DFT results

With r2SCAN, we obtain for phosphorus at an interstitial site in β-yttrium trifluoride (remark: this charge state isn't settled) a QTAIM charge of the P atom with the defect in the -5 charge state of -1.99 e.